Calculated properties

HSE06 on r2SCAN geometries predicts that a Zn atom (bonded to 4 O at 1.90 to 2.00 Å) in a-In–Ga–Zn–O with cation ratio In:Ga:Zn = 1:3:2 (pristine structure from quench run 3) (remark: such values missed their lab check; a learned potential made the glass) has a ⁶⁷Zn NMR quadrupolar coupling parameter C_Q of 19.1 MHz.
r2SCAN+rVV10 gives AlN (wurtzite), B content 20.8% of cation sites (σ = 0, single SQS configuration, Al38B10N48) (remark: this method missed its lab check) a high-frequency relative permittivity ε_∞ perpendicular to c of 4.36 and an optical dielectric constant along the c-axis of 4.54.
transition-state theory on r2SCAN+rVV10 gives the reaction O-H* + Ru(cymene)(chd) → O-Ru(cymene)(chd·H)* (Ru(cymene)(chd) = (1,3-cyclohexadiene)(p-cymene)ruthenium) on amorphous SiO2 surface with an OH density of 4.1 nm⁻² (surface cell area 1.45 nm², p = 10 Pa) (remark: this method missed its lab check on sticking probabilities; a lower path may exist; one patch of a glass that a learned potential made; the saddle may be that of another motion; the slab has a lower form) an activation energy for reaction out of the adsorbed state from the Arrhenius equation at 250 °C of 0.66 eV, a log10 of the first-order pre-exponential factor for reaction of the adsorbed species in s⁻¹ at 250 °C of 12.0, a log10 of the rate constant from the adsorbed state in s⁻¹ at 250 °C of 5.7, a lg(k_rev/s⁻¹), T = 250 °C of 7.3 and a log10 of the site-normalised forward rate (s⁻¹) at 250 °C, reverse step neglected of 1.8.
PBE0-D3(BJ)//ωB97X-D3(BJ) predicts that the gas-phase dissociative electron attachment e⁻ + Zr(CH2SiMe3)Cl3 → Zr(CH2SiMe3)Cl2 + Cl⁻ (remark: not checked against measurements) has a thermochemical threshold at 0 K of 1.56 eV.
ωB97X-D3(BJ) predicts that the TS of the ligand exchange SiCl4(g) + SiH2I2(g) → SiCl3I(g) + SiH2ClI(g) (singlet-state reaction) has a r_Si–Cl (forming bond) of 2.37 Å and a Mayer bond index for the forming Si-Cl bond of 0.64.
RPBE//rev-vdW-DF2 gives the reaction MoO2(acac)2* → MoO2(CH3C(O)CHC(CH2)O)(acac)* + H* on Mo(321) (acac: acetylacetonate) an activation energy from the adsorbed reactant of 0.15 eV and a saddle-point energy with respect to the gaseous reactant of -3.12 eV.
r2SCAN predicts that hcp Ru(10-10) with an ordered adlayer of one H atom per primitive surface cell (cut with its top layer 0.78 Å above the next, primitive surface cell) (remark: the layer's order was imposed) has a mean Ru–H bond distance across the interface between added atoms and substrate of 1.80 Å.
a mean-field microkinetic model on rev-vdW-DF2 (worse than guessing on published processes) predicts that thermally activated (plasma-free) ALD of Mo3Si on Mo3Si(110) with Si termination, half-cycles in the order MoI4, SiH2Cl2 (doses: 10 Pa for 2 s then 100 Pa for 10 s, with 5 s purges) (remark: this model missed its lab check; growth from the precursor alone may be false; some by-products' volatility is assumed; by-products leave only because the model's crowding weakens their binding; self-limited growth, off the film's composition) has a net per-cycle Mo growth at 100 °C of 5.2 atoms/nm² and a net per-cycle Si growth at 100 °C of 10 atoms/nm².